Simulation summary

In₂Ir₃Ti₂ (R3̄m)
functional: DFT (r2SCAN)
number of electrons in occupied 3d states per Ti atom: 2.8
centre of gravity of the occupied Ti 3d states with respect to the Fermi energy: -2.82 eV
number of electrons in occupied 5d states per Ir atom: 8.0
centre of gravity of the occupied Ir 5d states with respect to the Fermi energy: -3.23 eV
number of electrons in occupied 5s states per In atom: 1.1
centre of gravity of the occupied In 5s states with respect to the Fermi energy: -6.52 eV

B₂GaMg₂Pt₅ (P4/mbm)
functional: DFT (r2SCAN)
number of electrons in occupied 5d states per Pt atom: 9.0
centre of gravity of the occupied Pt 5d states with respect to the Fermi energy: -4.51 eV
number of electrons in occupied 4s states per Ga atom: 1.2
centre of gravity of the occupied Ga 4s states with respect to the Fermi energy: -8.16 eV
number of electrons in occupied 4p states per Ga atom: 2.6
centre of gravity of the occupied Ga 4p states with respect to the Fermi energy: -4.55 eV

C₈H₂O₄Cl₄ (P2₁/c)
functional: r2SCAN+rVV10
number of electrons in occupied 2p states per C atom: 2.2
normalized first moment of the occupied C 2p projected density of states about the VBM: -5.50 eV
number of electrons in occupied 1s states per H atom: 0.4
normalized first moment of the occupied H 1s projected density of states about the VBM: -8.73 eV
number of electrons in occupied 2p states per O atom: 4.6
normalized first moment of the occupied O 2p projected density of states about the VBM: -4.34 eV

BaCl₈PbSn₂ (P1̄)
functional: r2SCAN+rVV10
number of electrons in occupied 5p states per Ba atom: 6.0
normalized first moment of the occupied Ba 5p projected density of states about the VBM: -11.59 eV
number of electrons in occupied 6s states per Pb atom: 2.0
normalized first moment of the occupied Pb 6s projected density of states about the VBM: -6.36 eV
number of electrons in occupied 6p states per Pb atom: 1.2
number of electrons in occupied 5s states per Sn atom: 1.9

Ba₆GaIr (Pm)
functional: DFT (r2SCAN)
number of electrons in occupied 5p states per Ba atom: 6.0
centre of gravity of the occupied Ba 5p states with respect to the Fermi energy: -14.57 eV
number of electrons in occupied 5d states per Ir atom: 8.5
centre of gravity of the occupied Ir 5d states with respect to the Fermi energy: -2.31 eV
number of electrons in occupied 4s states per Ga atom: 1.6
centre of gravity of the occupied Ga 4s states with respect to the Fermi energy: -6.11 eV

GeSnTb (Cmcm)
functional: DFT (r2SCAN)
number of electrons in occupied 4s states per Ge atom: 1.4
centre of gravity of the occupied Ge 4s states with respect to the Fermi energy: -8.29 eV
number of electrons in occupied 4p states per Ge atom: 2.8
centre of gravity of the occupied Ge 4p states with respect to the Fermi energy: -2.56 eV

GaSi₂Y₅ (I4/mcm)
functional: DFT (r2SCAN)
number of electrons in occupied 3p states per Si atom: 3.1
centre of gravity of the occupied Si 3p states with respect to the Fermi energy: -2.51 eV

Ti3Ga2N (P4132)
functional: DFT (r2SCAN)
number of electrons in occupied 2p states per N atom: 4.2
centre of gravity of the occupied N 2p states with respect to the Fermi energy: -4.62 eV

Te₃Tl₅ (I4/mcm)
functional: r2SCAN+rVV10
number of electrons in occupied 6s states per Tl atom: 1.7
centre of gravity of the occupied Tl 6s states with respect to the Fermi energy: -5.02 eV
number of electrons in occupied 6p states per Tl atom: 1.2
number of electrons in occupied 5s states per Te atom: 1.7
centre of gravity of the occupied Te 5s states with respect to the Fermi energy: -10.49 eV
number of electrons in occupied 5p states per Te atom: 4.3

C₃Sb₃Ti₄Zr₂ (C2/c)
functional: DFT (r2SCAN)
number of electrons in occupied 4d states per Zr atom: 3.1
number of electrons in occupied 3d states per Ti atom: 2.9
centre of gravity of the occupied Ti 3d states with respect to the Fermi energy: -2.50 eV
number of electrons in occupied 2p states per C atom: 3.4
centre of gravity of the occupied C 2p states with respect to the Fermi energy: -3.52 eV
number of electrons in occupied 5s states per Sb atom: 1.6

KSnTe₄V (Pm)
functional: r2SCAN+rVV10
number of electrons in occupied 3p states per K atom: 6.0
normalized first moment of the occupied K 3p projected density of states about the VBM: -14.52 eV
number of electrons in occupied 5s states per Sn atom: 1.5
normalized first moment of the occupied Sn 5s projected density of states about the VBM: -7.35 eV
number of electrons in occupied 5p states per Sn atom: 2.2
number of electrons in occupied 3d states per V atom: 3.8

P₂PdSr₂ (C2/m)
functional: DFT (r2SCAN)
number of electrons in occupied 4d states per Pd atom: 9.4
centre of gravity of the occupied Pd 4d states with respect to the Fermi energy: -3.26 eV
number of electrons in occupied 3p states per P atom: 4.3
centre of gravity of the occupied P 3p states with respect to the Fermi energy: -2.41 eV

CsGeVCl6 (P312)
functional: r2SCAN+U+rVV10
number of electrons in occupied 5p states per Cs atom: 6.0
normalized first moment of the occupied Cs 5p projected density of states about the VBM: -7.53 eV
number of electrons in occupied 4s states per Ge atom: 1.9
normalized first moment of the occupied Ge 4s projected density of states about the VBM: -5.92 eV
number of electrons in occupied 4p states per Ge atom: 1.5
number of electrons in occupied 3d states per V atom: 3.4

AsTe (C2)
functional: r2SCAN+rVV10
number of electrons in occupied 4s states per As atom: 1.8
normalized first moment of the occupied As 4s projected density of states about the VBM: -10.78 eV
number of electrons in occupied 4p states per As atom: 3.1
normalized first moment of the occupied As 4p projected density of states about the VBM: -3.65 eV
number of electrons in occupied 5s states per Te atom: 1.9
normalized first moment of the occupied Te 5s projected density of states about the VBM: -10.95 eV

Ca₂GaRh (R3m)
functional: r2SCAN+rVV10
number of electrons in occupied 4d states per Rh atom: 8.7
centre of gravity of the occupied Rh 4d states with respect to the Fermi energy: -2.40 eV
number of electrons in occupied 4s states per Ga atom: 1.5
centre of gravity of the occupied Ga 4s states with respect to the Fermi energy: -6.73 eV
number of electrons in occupied 4p states per Ga atom: 2.5
centre of gravity of the occupied Ga 4p states with respect to the Fermi energy: -2.66 eV

B₅CoLaO₁₀ (P2₁/c)
functional: r2SCAN+U
number of electrons in occupied 2p states per B atom: 1.1
normalized first moment of the occupied B 2p projected density of states about the VBM: -5.70 eV
number of electrons in occupied 2p states per O atom: 4.9
normalized first moment of the occupied O 2p projected density of states about the VBM: -3.53 eV